DFT results

| crystal | system | method | remark | result |
|---|---|---|---|---|
| H diffusion along the Σ3 (112)[1-10] symmetric tilt grain boundary in fcc Al | - | r2SCAN | this method missed its lab check | hydrogen interstitial migration energy in the [11̄0] direction 0.13 eV; hydrogen interstitial migration energy in the [111̄] direction 0.29 eV |
| H diffusion along the coincidence interface of Mo(110) with N-terminated TiN(111) | matched at 14:13 surface cells, rotated by 0.8°, TiN strained by 0.2% and -2.7% | r2SCAN | this method missed its lab check; an idealized interface | hydrogen interstitial migration energy in the [1̄11] direction 0.71 eV; hydrogen interstitial migration energy in the [11̄2] direction 0.71 eV |
| H diffusion along the coincidence interface of Ru(0001) with Al-terminated α-Al2O3(0001) | matched at 3:1 surface cells, rotated by 30°, Al2O3 strained by -1.6% and -1.6% | PBEsol | the same calculation in r2SCAN missed its lab check; an idealized interface; some host atoms leave their sites in the lowest form; the cell's two interfaces act on each other across the thin layer | hydrogen interstitial migration energy in the [21̄1̄0] direction 0.45 eV; hydrogen interstitial migration energy in the [011̄0] direction 0.45 eV |
| H diffusion along the Σ17 (530)[001] symmetric tilt grain boundary in bcc Mo | - | PBEsol | the same calculation in r2SCAN missed its lab check | hydrogen interstitial migration energy in the [001] direction 0.38 eV; hydrogen interstitial migration energy in the [35̄0] direction 0.75 eV |